Computed values

Crystal, Space group, Functional, Electron effective mass mn* (density of states) [m₀], Effective DOS Nc (T = 300 K) [cm^-3], CB1–CB2 separation [eV], Hole mass [m₀], Hole density-of-states effective mass [m₀], Valence-band effective DOS at 300 K [cm^-3]
FrSm2CuS4, Cmcm, r2SCAN+rVV10, 0.77, 1.7e+19, 0.03, 2.2, 3.3, 1.5e+20
LaWN3, Ama2, r2SCAN, 0.53, 9.6e+18, 1.25, 1.2, 4.6, 2.5e+20